| Crystal | Symmetry | Case | Functional | Remark | Result |
|---|---|---|---|---|---|
| ordered Hf₀.₅Zr₀.₅O₂ | Pc, No. 7 | N on the O site (N_O), O position, neighbour shell 2 Hf + 1 Zr averaging 2.11 Å, spin moment 1 μB at q = +2, 0 μB at q = +1, metastable at q = +1 | HISS | such values missed their lab check | ΔE_rel at q = +2, initial geometry q = +1 1.35 eV; Huang–Rhys factor in charge state +2, starting from the geometry of charge state +1 32; effective phonon energy ħΩ in charge state +2, along the +2/+1 configuration coordinate 38 meV; ΔE_rel at q = +1, initial geometry q = +2 1.30 eV; Huang–Rhys factor in charge state +1, starting from the geometry of charge state +2 33; effective phonon energy ħΩ in charge state +1, along the +2/+1 configuration coordinate 34 meV |
| 4H-silicon carbide | - | O–H complex (O_C–Hᵢ), at the k site of the C sublattice, magnetization 1 μB (charge state 0) and 0 μB (charge state -1), metastable geometry in charge state 0 | DD-r²SCAN | such values missed their lab check | ΔE_rel at q = 0, initial geometry q = -1 1.58 eV |
| baddeleyite-type hafnia | - | C–vacancy complex (C_O–Va_O), 4-fold Hf-coordinated O site (mean distance 2.20 Å) and 3-fold Hf-coordinated O site (mean distance 2.08 Å), total magnetic moment 0 μB for q = 0 and 1 μB for q = -1 | DD-r²SCAN | such values missed their lab check | ΔE_rel at q = 0, initial geometry q = -1 1.12 eV; Huang–Rhys factor in charge state 0, starting from the geometry of charge state -1 36; effective phonon energy ħΩ in charge state 0, along the 0/-1 configuration coordinate 25 meV; ΔE_rel at q = -1, initial geometry q = 0 1.06 eV; Huang–Rhys factor in charge state -1, starting from the geometry of charge state 0 35; effective phonon energy ħΩ in charge state -1, along the 0/-1 configuration coordinate 25 meV |
| sphalerite (zinc sulphide) | - | Cu on the Zn site (Cu_Zn), M_tot = 1 μ_B at q = 0, M_tot = 0 μ_B at q = -1 | DD-r²SCAN | such values missed their lab check | ΔE_rel at q = 0, initial geometry q = -1 0.26 eV; Huang–Rhys factor in charge state 0, starting from the geometry of charge state -1 11; effective phonon energy ħΩ in charge state 0, along the 0/-1 configuration coordinate 18 meV; ΔE_rel at q = -1, initial geometry q = 0 0.27 eV; Huang–Rhys factor in charge state -1, starting from the geometry of charge state 0 12; effective phonon energy ħΩ in charge state -1, along the 0/-1 configuration coordinate 19 meV |